DFT results

With HSE06, we obtain for Sr3Al3Ge2TaO14 (P321) (remark: doubtful) a hole mass (harmonic mean over directions) of 2.854 m_e.
Calculations on Al8C2S7O (Cm) (-1.5% biaxial strain in the (010) plane) with PBEsol yield a hole mass (harmonic mean over directions) of 1.048 m_e, an energy relative to the unstrained cell of 2.854 meV/atom and a mean in-plane stress, positive in tension of -1.636 GPa.
Calculations on C₃Se₂ (Cmce) with PBEsol+D3(BJ) yield a hole mass (harmonic mean over directions) of 0.621 m_e.
Calculations on Cd₄HfSiO₈ (P2/m) with SOGGA11 yield a hole mass (harmonic mean over directions) of 2.709 m_e.